First-principles data

We ran EAM (force field) on FeCoPtNi in R3m and found that its B0 is 174 GPa.
We ran PET-OMAD-S+D3(BJ) (machine-learned potential) on HfSeS in P-3m1 (2 + 2 superlattice) and found that its B0 is 44 GPa.
We ran MACE-MPA-0 (machine-learned potential) on Al2NP in R3m and found that its B0 is 113 GPa.
When In4Ga2Sb3As3 in Pmn2_1 (2 + 2 superlattice) is calculated with PET-OMat-S (machine-learned potential), the B0 is 44 GPa.